At the r²SCAN level, Ag2CdGeTe4 in I-4 shows a density of 5.85 g/cm³, an energy above competing phases of -5 meV/atom and a cohesive energy of 2.69 eV/atom.

At the r²SCAN level, the HfN3ScZr(010) surface in Imm2 shows a work function of 1.88 eV.

At the optB86b-vdW level, InSb2Te4 in R-3m shows a density of 6.51 g/cm³, an energy above competing phases of 11 meV/atom and a states at Fermi level of 0.56 per eV per atom.

At the r2SCAN+rVV10 level, In2AsTe in R-3m shows a formation energy of -0.32 eV per atom.

At the perturbation theory (r2SCAN) level, Ti3Co2Cu2Sb4 in P-4m2 (temperature: 300, bands: hse06, carriers: electrons, doping: 19) shows an electronic permittivity, as AMSET was given it of 21.8.

At the r²SCAN level, BFe2Ir in I-4 shows a bulk modulus of 235 GPa.

At the r2SCAN+rVV10 level, the AuPtSr2(110) surface in Fm-3m shows a work function of 2.50 eV.

According to r2SCAN+U, CrO8RbTiV2 in Cm has a volume of 11.5 Å³ per atom.

According to r2SCAN+rVV10, the GaIn5O8(111) surface in F-43m has a surface energy of 0.29 J/m².

At the r²SCAN level, AlO6SiSr2 in Fm-3m shows a spin polarisation of the current, negative for the minority spin of 0.00 %, a lowest plasma frequency of any direction of 2.49 eV, a highest plasma frequency of any direction of 2.49 eV, a resistivity times mean free path of 19.6 10⁻¹⁶ Ω m², a resistivity times mean free path, along the best axis of 19.6 10⁻¹⁶ Ω m² and a resistivity times mean free path, along the worst axis of 19.6 10⁻¹⁶ Ω m².

At the HSE06 level, Ba3Ir2O9 in P63/mmc (remark: the magnetic order is undecided) shows a largest atomic moment of 1.04 μB, a magnetisation of 0.00 T and a lead of parallel spins over the best other order of -48 meV per magnetic atom.

At the r2SCAN+U+rVV10 level, vanadium(IV) fluoride in Pmna shows a magnetic moment of 0.00 μB per atom.

According to r2SCAN, intrinsic part, bands filled at 300 K, Ta8MoGa2Sn in Cccm has a spin Hall conductivity in r2SCAN of -836 ħ/e S/cm and a spin Hall conductivity in r2SCAN with the spin along its own flow of 514 ħ/e S/cm.

According to HSE06, GaLiO4Zn2 in I-42m (temperature: 300) has a lattice thermal conductivity in its best direction at 300 K by the Boltzmann equation in HSE06 of 28.74 W/(m K), a mean lattice thermal conductivity with one isotope of each element at 300 K by the Boltzmann equation in HSE06 of 26.18 W/(m K), a share of the heat-carrying phonons' scattering that is by four-phonon collisions at 300 K by the Boltzmann equation in HSE06 of 6.6 %, a free path beyond which half of the heat is carried at 300 K by the Boltzmann equation in HSE06 of 98.8 nm, a lattice thermal conductivity along a at 300 K by the Boltzmann equation in HSE06 of 22.45 W/(m K) and a lattice thermal conductivity along b at 300 K by the Boltzmann equation in HSE06 of 22.45 W/(m K).

According to r²SCAN, dysprosium orthoborate in Pnma has a volume of 10.6 Å³ per atom.

According to r²SCAN, VCr3SiB4 in Imm2 (spin-orbit: if heavy) has a resistivity at 300 K of a square wire 8 nm wide in r2SCAN, with any correction for spin-orbit coupling of 33.3 μΩ cm.